Calculated properties

gaseous MoHCp(CO)2
functional: ωB97M-V//ωB97X-D3(BJ)
energy of the triplet relative to the singlet: 9.6 kJ/mol